First-principles data

r²SCAN predicts that orthorhombic PRu₂S in Pmm2 has a DOS near EF (about ±0.2 eV) of 0.552 states/eV per atom and a Fermi-surface average of vF of 3.451 10⁵ m/s. GGA-PBEsol predicts that orthorhombic ordered Sn₀.₅Ge₀.₅ in Pmma (-1.6% [100] uniaxial strain) (remark: doubtful) has a DOS near EF (about ±0.2 eV) of 0.101 states/eV per atom. GGA-PBEsol gives tetragonal ordered HgS₀.₅Te₀.₅ in P4/mmm (under 3 GPa) a DOS near EF (about ±0.2 eV) of 0.432 states/eV per atom, a Fermi-surface average of vF of 7.430 10⁵ m/s and an enthalpy with the P4/nmm phase taken as zero of 35.17 meV/atom. GGA-PBE predicts that tetragonal RuTa₄ in I4/mmm (under 3 GPa) has a DOS near EF (about ±0.2 eV) of 0.574 states/eV per atom. GGA-PBEsol gives rhombohedral cobalt aluminide (CoAl) in R3̄m (+0.75% [112̄0] uniaxial strain) a DOS near EF (about ±0.2 eV) of 0.888 states/eV per atom, a Fermi-surface average of vF of 3.480 10⁵ m/s, a degree of spin polarisation around EF of -27.54 %, a max. atomic spin moment ms of 0.643 μB, an elastic strain energy of 0.159 meV/atom and a tension-positive uniaxial stress of 0.718 GPa. GGA-PBE predicts that cubic CoTi in Pm3̄m has a DOS near EF (about ±0.2 eV) of 0.895 states/eV per atom, a degree of spin polarisation around EF of 38.32 % and a max. atomic spin moment ms of 0.909 μB. r²SCAN gives trigonal CrP₄Ta₂W in P3m1 a DOS near EF (about ±0.2 eV) of 0.484 states/eV per atom. DFT-LDA predicts that orthorhombic MoNb in Cmmm ([010], [100] shear strain component = +1.5%) has a DOS near EF (about ±0.2 eV) of 0.591 states/eV per atom, a Fermi-surface average of vF of 8.124 10⁵ m/s, an elastic strain energy of 0.684 meV/atom and a τ of 0.875 GPa. revTPSS gives hexagonal ordered Cd₀.₅Hg₀.₅Te in P6̄m2 (remark: doubtful) a DOS near EF (about ±0.2 eV) of 0.181 states/eV per atom. GGA-PBE predicts that monoclinic BRu₂Sb in P2₁ has a DOS near EF (about ±0.2 eV) of 0.704 states/eV per atom. GGA-PBE predicts that tetragonal barium iron niobate (Ba₂FeNbO₆) in P4/mmm ((110) biaxial strain, ε = +1.6%) has a DOS near EF (about ±0.2 eV) of 0.249 states/eV per atom, a degree of spin polarisation around EF of -47.29 %, a max. atomic spin moment ms of 3.436 μB, an elastic strain energy of 5.281 meV/atom and a mean in-plane stress σ∥ (positive = tensile) of 3.678 GPa. r²SCAN predicts that orthorhombic Co₂Ru₂TaTi in Imm2 (-4.5% biaxial (010) strain at constant perpendicular cell length) has a DOS near EF (about ±0.2 eV) of 1.035 states/eV per atom, an elastic strain energy of 114.6 meV/atom and a mean in-plane stress σ∥ (positive = tensile) of -32.78 GPa. GGA-PBEsol predicts that orthorhombic Si₄TaTi₂Zr in Cmmm ((001) biaxial strain, ε = -2.25%) has a DOS near EF (about ±0.2 eV) of 0.540 states/eV per atom, an elastic strain energy of 5.555 meV/atom and a mean in-plane stress σ∥ (positive = tensile) of -2.841 GPa. GGA-PBEsol gives tetragonal Ge₂HoOs₂ in I4/mmm a DOS near EF (about ±0.2 eV) of 1.338 states/eV per atom, a degree of spin polarisation around EF of -52.13 % and a max. atomic spin moment ms of 3.620 μB. SCAN gives tetragonal Ag₂InO₅Ta in P4mm (under 5 GPa) a DOS near EF (about ±0.2 eV) of 0.028 states/eV per atom. GGA-PBE predicts that orthorhombic NbTaV in Imma (-2.25% biaxial (001) strain at constant perpendicular cell length) has a DOS near EF (about ±0.2 eV) of 0.928 states/eV per atom, an elastic strain energy of 24.04 meV/atom and a mean in-plane stress σ∥ (positive = tensile) of -10.47 GPa. r²SCAN gives tetragonal Ga₂NSb in P4̄m2 (remark: doubtful) a DOS near EF (about ±0.2 eV) of 0.326 states/eV per atom. DFT-LDA predicts that orthorhombic GePb₃Sn₂ in Imm2 has a DOS near EF (about ±0.2 eV) of 0.252 states/eV per atom. rVV10 gives HfWSe2Te2 in P3m1 a DOS near EF (about ±0.2 eV) of 0.317 states/eV per atom. GGA-PBE predicts that cubic AgAuMgSn in F4̄3m (under 1.5 GPa) has a DOS near EF (about ±0.2 eV) of 0.303 states/eV per atom and a Fermi-surface average of vF of 8.795 10⁵ m/s. r²SCAN predicts that CsCl-type CuZr (+1% [110] uniaxial strain) has a DOS near EF (about ±0.2 eV) of 1.387 states/eV per atom, a Fermi-surface average of vF of 2.910 10⁵ m/s, an elastic strain energy of 0.292 meV/atom and a tension-positive uniaxial stress of 0.544 GPa. LDA (VWN) predicts that monoclinic PtSe₄Ta in C2/m has a DOS near EF (about ±0.2 eV) of 0.557 states/eV per atom. LAK gives trigonal C₂NbSi in P3m1 a DOS near EF (about ±0.2 eV) of 0.193 states/eV per atom. GGA-PBE gives tetragonal AlCoNbRu in P4mm a DOS near EF (about ±0.2 eV) of 0.735 states/eV per atom and a Fermi-surface average of vF of 2.827 10⁵ m/s. r²SCAN gives tetragonal AsAuCs₂I₆ in P4/mmm a DOS near EF (about ±0.2 eV) of 0.261 states/eV per atom. GGA-PBE predicts that cubic AsSiV₆ in Pm3̄ (-0.5% [001] uniaxial strain) has a DOS near EF (about ±0.2 eV) of 1.055 states/eV per atom, an elastic strain energy of 0.243 meV/atom and a tension-positive uniaxial stress of -1.279 GPa. PBE+D3(BJ) predicts that tetragonal Ca₂Pb₃Sn₃ in P4̄m2 ((001) biaxial strain, ε = +1.5%) (remark: doubtful) has a DOS near EF (about ±0.2 eV) of 0.442 states/eV per atom. r2SCAN+rVV10 gives monoclinic GeHf₂Si₃V₂ in Pm a DOS near EF (about ±0.2 eV) of 0.492 states/eV per atom. r²SCAN gives TeMoO6 in P4/mmm (on the lattice of WMoO6) (remark: doubtful) a DOS near EF (about ±0.2 eV) of 0.061 states/eV per atom. r²SCAN gives rhombohedral In₅Zn in R32 ((0001) biaxial strain, ε = +0.5%) a DOS near EF (about ±0.2 eV) of 0.438 states/eV per atom and a mean in-plane stress σ∥ (positive = tensile) of 0.338 GPa. GGA-PBEsol predicts that cubic Fe₅Pt₃ in Im3̄m has a DOS near EF (about ±0.2 eV) of 1.318 states/eV per atom, a degree of spin polarisation around EF of -78.27 % and a max. atomic spin moment ms of 2.905 μB. DFT-LDA predicts that rhombohedral MoNaO₃ in R3̄c ((0001) biaxial strain, ε = -0.5%) has a DOS near EF (about ±0.2 eV) of 0.215 states/eV per atom, an elastic strain energy of 0.474 meV/atom and a mean in-plane stress σ∥ (positive = tensile) of -1.375 GPa.